DFT-LDA run on hexagonal SnO2 (space group P63mc), biaxially strained by +1.5% in the (0001) plane finished: strain energy = 6.275 meV atom⁻¹, average in-plane stress (tensile positive) = 5.333 GPa